- amorphous Al2O3 with 7.2 F per nm², surface Al atom (bonded to 4 O and F, and to O of the adsorbate; 1.7 Å below the adsorbate-free surface's top heavy atom) beside intact adsorbed hexafluoroacetylacetone (enol), coverage 0.90 per nm²: HSE06 ΔSCF on r2SCAN+rVV10 geometries (remark: its lab check passed, but had no case like this; one small patch, and a learned potential made the glass; the surface is metastable, as it has a lower form; its calibration, in a metal, may not carry over) Al 2p3/2 binding energy (referenced to the vacuum level of the adsorbate-free surface, calibrated to one measured line) 81.92 eV